{"compound": "AlB2-type MnB2", "space_group": "P6/mmm", "system": "Pd substituting for Mn, 1 in 8", "method": "HISS", "remark": "not the ground state", "average DOS within approximately ±0.4 eV of the Fermi level [states/eV per atom]": 0.221, "spin polarization around the Fermi energy [%]": 41.81, "net μ_spin per cell [Bohr magnetons]": 27.74, "largest local spin magnetic moment μ_spin [Bohr magnetons]": 4.047}